Simulation summary

Within r2SCAN, the 155Gd Mössbauer spectrum of GdRhIn (P-62m) is found to have an isomer shift against a source in SmPd3 (Gd) of 0.29 mm/s, a quadrupole coupling (Gd) of -1.93 mm/s and a field gradient Vzz (Gd) of -4.39 ×10²¹ V/m². The 155Gd Mössbauer spectrum of GdPuO4 (gadolinium plutonium oxide) (I4_1/amd, no. 141) was studied in r2SCAN, where its isomer shift against a source in SmPd3 (Gd) equals 0.53 mm/s, its quadrupole coupling (Gd) equals 1.72 mm/s, its field gradient Vzz (Gd) equals 3.91 ×10²¹ V/m² and its field gradient's asymmetry (Gd) equals 0.00. The 155Gd Mössbauer spectrum of FrGdMnSe3 (francium gadolinium manganese selenide) (Cmcm, no. 63) was studied in r2SCAN+rVV10, where its isomer shift against a source in SmPd3 (Gd) equals 0.52 mm/s, its quadrupole coupling (Gd) equals 2.73 mm/s, its field gradient Vzz (Gd) equals 6.19 ×10²¹ V/m² and its field gradient's asymmetry (Gd) equals 0.47. Within r2SCAN, the 155Gd Mössbauer spectrum of GdGa (Cmcm) is found to have an isomer shift against a source in SmPd3 (Gd) of 0.40 mm/s, a quadrupole coupling (Gd) of 1.09 mm/s, a field gradient Vzz (Gd) of 2.49 ×10²¹ V/m² and a field gradient's asymmetry (Gd) of 0.60. Within r2SCAN, the 155Gd Mössbauer spectrum of Sr2Gd2Ge2O (I4/mmm, no. 139) is found to have an isomer shift against a source in SmPd3 (Gd) of 0.38 mm/s, a quadrupole coupling (Gd) of -5.30 mm/s, a field gradient Vzz (Gd) of -12.0 ×10²¹ V/m² and a field gradient's asymmetry (Gd) of 0.28. The 155Gd Mössbauer spectrum of pyrochlore Gd2Ge2O7 was studied in r2SCAN, where its isomer shift against a source in SmPd3 (Gd) equals 0.52 mm/s, its quadrupole coupling (Gd) equals -11.41 mm/s, its field gradient Vzz (Gd) equals -25.9 ×10²¹ V/m² and its field gradient's asymmetry (Gd) equals 0.00. The 155Gd Mössbauer spectrum of Gd3BiRu4O14 (gadolinium bismuth ruthenium oxide) (R-3m, no. 166) was studied in r2SCAN, where its isomer shift against a source in SmPd3 (Gd) equals 0.54 mm/s, its quadrupole coupling (Gd) equals -11.02 mm/s and its field gradient Vzz (Gd) equals -25.0 ×10²¹ V/m². The 155Gd Mössbauer spectrum of GdNi4As2 (gadolinium nickel arsenide) (P4_2/mnm, no. 136) was studied in r2SCAN, where its isomer shift against a source in SmPd3 (Gd) equals 0.55 mm/s, its quadrupole coupling (Gd) equals -2.33 mm/s, its field gradient Vzz (Gd) equals -5.30 ×10²¹ V/m² and its field gradient's asymmetry (Gd) equals 0.42. The 155Gd Mössbauer spectrum of GdAuZn2 (Cmcm) was studied in r2SCAN, where its isomer shift against a source in SmPd3 (Gd) equals 0.42 mm/s, its quadrupole coupling (Gd) equals 3.81 mm/s, its field gradient Vzz (Gd) equals 8.67 ×10²¹ V/m² and its field gradient's asymmetry (Gd) equals 0.13. Within r2SCAN, the 155Gd Mössbauer spectrum of Ba2GdPaO6 (barium gadolinium protactinium oxide) (C2/m, no. 12) is found to have an isomer shift against a source in SmPd3 (Gd) of 0.46 mm/s, a quadrupole coupling (Gd) of -1.98 mm/s, a field gradient Vzz (Gd) of -4.49 ×10²¹ V/m² and a field gradient's asymmetry (Gd) of 0.35. The 155Gd Mössbauer spectrum of Cs2RbGdF6 (cesium rubidium gadolinium fluoride) (P2_1/c, no. 14) was studied in r2SCAN, where its isomer shift against a source in SmPd3 (Gd) equals 0.54 mm/s, its quadrupole coupling (Gd) equals 0.85 mm/s, its field gradient Vzz (Gd) equals 1.92 ×10²¹ V/m² and its field gradient's asymmetry (Gd) equals 0.32. The 155Gd Mössbauer spectrum of EuGdH4 (europium gadolinium hydride) (P4/mmm, no. 123) was studied in r2SCAN, where its isomer shift against a source in SmPd3 (Gd) equals 0.49 mm/s, its quadrupole coupling (Gd) equals 1.16 mm/s, its field gradient Vzz (Gd) equals 2.63 ×10²¹ V/m² and its field gradient's asymmetry (Gd) equals 0.00. Within r2SCAN, the 155Gd Mössbauer spectrum of Gd2BiAuO6 (gadolinium bismuth gold oxide) (P-1, no. 2) is found to have an isomer shift against a source in SmPd3 (Gd) of 0.51 mm/s, a quadrupole coupling (Gd) of -3.07 mm/s, a field gradient Vzz (Gd) of -6.97 ×10²¹ V/m² and a field gradient's asymmetry (Gd) of 0.47. Within r2SCAN+rVV10, the 155Gd Mössbauer spectrum of LiPbGdSe3 (lithium lead gadolinium selenide) (C2/m, no. 12) is found to have an isomer shift against a source in SmPd3 (Gd) of 0.51 mm/s, a quadrupole coupling (Gd) of 0.49 mm/s, a field gradient Vzz (Gd) of 1.11 ×10²¹ V/m² and a field gradient's asymmetry (Gd) of 0.31. The 155Gd Mössbauer spectrum of GdRuO3 perovskite was studied in r2SCAN, where its isomer shift against a source in SmPd3 (Gd) equals 0.58 mm/s, its quadrupole coupling (Gd) equals -6.52 mm/s, its field gradient Vzz (Gd) equals -14.8 ×10²¹ V/m² and its field gradient's asymmetry (Gd) equals 0.02. Within r2SCAN, the 155Gd Mössbauer spectrum of GdOs2GeSi (I4mm, no. 107) is found to have an isomer shift against a source in SmPd3 (Gd) of 0.51 mm/s, a quadrupole coupling (Gd) of -8.79 mm/s, a field gradient Vzz (Gd) of -20.0 ×10²¹ V/m² and a field gradient's asymmetry (Gd) of 0.00. The 155Gd Mössbauer spectrum of GdTe3 (gadolinium telluride) (Cmcm, no. 63) was studied in r2SCAN+rVV10, where its isomer shift against a source in SmPd3 (Gd) equals 0.65 mm/s, its quadrupole coupling (Gd) equals 0.16 mm/s, its field gradient Vzz (Gd) equals 0.36 ×10²¹ V/m² and its field gradient's asymmetry (Gd) equals 0.43. The 155Gd Mössbauer spectrum of intermetallic GdMgAu (P-62m, no. 189) was studied in r2SCAN, where its isomer shift against a source in SmPd3 (Gd) equals 0.28 mm/s. Within r2SCAN, the 155Gd Mössbauer spectrum of GdCu4Ag (F-43m) is found to have an isomer shift against a source in SmPd3 (Gd) of 0.25 mm/s and a quadrupole coupling (Gd) of -0.08 mm/s. Within r2SCAN, the 155Gd Mössbauer spectrum of AlB2-type GdSi2 is found to have an isomer shift against a source in SmPd3 (Gd) of 0.67 mm/s, a quadrupole coupling (Gd) of -1.48 mm/s, a field gradient Vzz (Gd) of -3.35 ×10²¹ V/m² and a field gradient's asymmetry (Gd) of 0.00. Within r2SCAN, the 155Gd Mössbauer spectrum of GdPdPtIn (P63mc) is found to have an isomer shift against a source in SmPd3 (Gd) of 0.30 mm/s, a quadrupole coupling (Gd) of -3.89 mm/s, a field gradient Vzz (Gd) of -8.83 ×10²¹ V/m² and a field gradient's asymmetry (Gd) of 0.00. The 155Gd Mössbauer spectrum of GdTa7O19 (gadolinium tantalum oxide) (P-6c2, no. 188) was studied in r2SCAN, where its isomer shift against a source in SmPd3 (Gd) equals 0.63 mm/s, its quadrupole coupling (Gd) equals 0.31 mm/s, its field gradient Vzz (Gd) equals 0.70 ×10²¹ V/m² and its field gradient's asymmetry (Gd) equals 0.00. Within r2SCAN, the 155Gd Mössbauer spectrum of Gd2Ti4O11 (gadolinium titanium oxide) (C2/c, no. 15) is found to have an isomer shift against a source in SmPd3 (Gd) of 0.58 mm/s, a quadrupole coupling (Gd) of -3.57 mm/s, a field gradient Vzz (Gd) of -8.11 ×10²¹ V/m² and a field gradient's asymmetry (Gd) of 0.89. The 155Gd Mössbauer spectrum of GdH2Cl (R-3m) was studied in r2SCAN+rVV10, where its isomer shift against a source in SmPd3 (Gd) equals 0.56 mm/s, its quadrupole coupling (Gd) equals 3.56 mm/s, its field gradient Vzz (Gd) equals 8.10 ×10²¹ V/m² and its field gradient's asymmetry (Gd) equals 0.01.